formula, symmetry, case, functional, remark, result
gas-phase reaction AlMeCl2 + NH3 → AlMeCl(NH2) + HCl, -, -, r2SCAN-D4//PBE0-D3(BJ), not checked against measurements, reaction enthalpy at 298 K 62.5 kJ/mol
gaseous CHBrI2, -, name: bromodiiodomethane, binary-encounter-Bethe (BEB) theory on Hartree-Fock orbitals with an ωB97M-V threshold, not checked against measurements, total electron-impact ionization cross section at 70 eV 16.0 Å²; total electron-impact ionization cross section at 100 eV 14.8 Å²; total electron-impact ionization cross section at 200 eV 10.9 Å²; total electron-impact ionization cross section at 500 eV 6.04 Å²; total electron-impact ionization cross section at 1000 eV 3.58 Å²
gas-phase dissociation V(O)Me2⁻ → V(O)Me⁻ + CH3, -, -, ωB97M-V//ωB97X-D3(BJ), not checked against measurements, dissociation energy at 0 K 2.94 eV
Mo((CH3)3CN)(NH2) adsorbed on Mo/N-terminated β-Mo2N(001), -, -, rev-vdW-DF2, the program warned about an electronic state, "net charge of the adsorbed species by Bader analysis -0.58 e; ΔWF on adsorption, 1.08 nm² per adsorbate -0.87 eV; highest harmonic vibrational frequency of the adsorbate 3410 1/cm"
near-interface Si dangling-bond defect backed by one N and two C at nitrided SiO₂ on 4H-SiC(11-20), -, "0.6 Å into the 4H-SiC from interface 1, total charge 0, reaction: Si-H + H2O → Si-OH + H2", r2SCAN + harmonic transition-state theory, one path at one site in one model; only H's modes are counted; no tunnelling; not checked against measurements, "forward-rate isotope ratio, H over D, at T = 125 °C 4.4; forward-rate isotope ratio, H over D, at T = 400 °C 2.6; reverse H/D kinetic isotope effect at 125 °C 2.2; reverse H/D kinetic isotope effect at 400 °C 2.1"
clean molybdenum (110) surface, -, "MoCl5 adsorbed on a full inhibitor layer of tris(dimethylamino)(methyl)silane (bound by SiMe(NMe2)3 → SiC5H15N2* + C2H6N*; 1.3 per nm²), 1.54 nm² of surface per supercell", r2SCAN+rVV10, "the adsorbed precursor is ionized, so this holds only at about one per cell", minimum interatomic distance between Mo of the adsorbed molecule and H of the inhibitor layer 2.94 Å; z-position of the precursor Mo relative to the top heavy atom of the undisturbed layer 2.6 Å; net Bader charge of the adsorbed molecule -0.90 e
"Si₀.₅Ge₀.₅(100) surface with OH on the Si atom and H on the Ge atom of every dimer, on alternating sides of the dimer row", -, "etch step (*Ge)(*GeH)(*Si)Si(OH) + HCl(g) → (*Ge)(*GeH)SiCl(OH) + *SiH (HCl breaking the Si-Si back bond), Si site, nearest neighbors before the step: O 1.66 Å, Si 2.36 Å, Ge 2.40 Å, Ge 2.47 Å, bond broken: 2.36 Å, cell area: 1.22 nm²", HSE06-D3(BJ)//r2SCAN+rVV10, not checked against measurements; one random arrangement of the alloy, reactant adsorption energy (negative if bound) -0.50 eV; ΔE_rxn from isolated reactants to product -0.54 eV
Ga(CH₃)₃ + HCl → Ga(CH₃)₂Cl + CH₄ (gas-phase protonolysis), -, -, CCSD(T)//ωB97X-D3(BJ), "the same calculation in ωB97M-V missed its lab check on activation energies; its basis overbinds saddles with such heavy atoms, so the barrier is probably too low", activation enthalpy at 298 K relative to the separated reactants on the singlet surface 20.1 kJ/mol
"TiN (100), bare", -, "reaction MoO2Cl2 → MoO2Cl* + Cl* at a full inhibitor layer of butylphosphonic acid (bound by BuPO3H2 → PC4H10O3* + ½ H2; 5.6 per nm²), less one molecule per cell,, surface cell area 1.78 nm², p = 10 Pa", transition-state theory on rev-vdW-DF2//r2SCAN+rVV10, "not checked against measurements; the adsorbed precursor is ionized, so this holds only at about one per cell; with estimated vibrations", log10 of the rate constant from the adsorbed state in s⁻¹ at 400 °C 1.8
β-Si3N4, P63/m, "Mg on Si's site next to P on Si's site, charge 0, C1 symmetry, local vibrational mode: the only one, mainly a stretch of N-P", r²SCAN, -, ν_harm(¹⁵N) − ν_harm(¹⁴N) for substitution of one N at a distance of 1.57 Å from the defect P -27.9 1/cm
amorphous In-Zn-O with In:Zn = 5:1, -, "In atom (bonded to 6 O; 3.97 Å from the defect) at interstitial H (charge -1; as H on metal; nearest metals In at 1.9 Å, In at 2.0 Å, In at 2.7 Å, In at 2.9 Å and In at 3.4 Å)", r²SCAN, "not checked against measurements; a learned potential made the glass; usually not the lowest form at this charge; includes a lasting rearrangement of the glass; without the cell's charged background, about 0.2 eV higher per unit of positive charge; with the core hole its sign may differ", initial-state ΔBE(In 1s) vs. the In mean in the defect-free film -0.32 eV; defect-induced initial-state shift in the In 1s binding energy of the same atom 0.03 eV
C (carbon), Fd-3m, Br on a lattice site (BrC), DD-RSH-CAM, -, Br–C nearest-neighbour bond length for charge 0 1.82 Å; off-center displacement of Br (charge state 0) 0.31 Å; Br–C nearest-neighbour bond length for charge -1 1.82 Å; off-center displacement of Br (charge state -1) 0.35 Å
Al(C₁₀H₁₂N₂O₈)(OH)²⁻ (aq), -, "octahedral, singlet, ligand bound by 2 amine N and 3 carboxyl O; ligand, in any protonation state: ethylenediaminetetraacetate", ωB97M-V/SMD//B3LYP-D4 with no outer waters, -, Al charge in Knizia's intrinsic atomic orbital scheme 1.35 e; intrinsic atomic orbital charge on the ethylenediaminetetraacetate ligand -2.73 e; partial charge on the hydroxide ligand from intrinsic atomic orbital analysis -0.62 e; IAO partial charge of the most positively charged hydrogen atom 0.377 e
polar orthorhombic (Pca21) Hf0.5Zr0.5O2 with Y on 6.25% of the cation sites and compensating vacancies on 1.56% of the O sites, -, "stress-free, one quasi-random Hf15Zr15Y2O63 cell", r2SCAN+rVV10, -, a 5.262 Å; b-axis length 5.055 Å; unit-cell edge c 5.091 Å
zinc-blende GaAs, F-43m, "C on As's site next to a vacancy of As, in its lowest form at each charge", HSE, the pair may not be bound, "ε(0/-2) − E_VBM at ΔV/V = -1.5% (hydrostatic) 1.091 eV; charge transition level ε(0/-2) relative to the VBM at -2% biaxial strain in the (001) plane, most favorable defect orientation 0.866 eV; (0/-2) charge transition level above the VBM at -1% strain under uniaxial stress along [110], most favorable defect orientation 1.061 eV; (0/-2) charge transition level above the VBM at +1% strain under uniaxial stress along [110], most favorable defect orientation 1.121 eV"
anatase cell of 12 TiO₂ units in which bismuth replaces 2 of the titanium atoms and 1 oxygen atom is missing, -, "lowest-energy configuration found, zero stress, space group P1, axes of the ideal anatase cell with a ≤ b", DFT-LDA, the same calculation in r2SCAN+rVV10 missed its lab check; the anatase cell is partly reconstructed, soft-mode wavenumber along a 276 1/cm; soft-mode frequency ωs in the b direction 473 1/cm; ω_soft (E ∥ c) 316 1/cm; a-axis soft-mode contribution normalized to the a-axis ionic dielectric constant 0.13; proportion of the ionic dielectric response along b arising from the soft phonon 0.09; soft-mode fraction of the ionic dielectric constant along c 0.08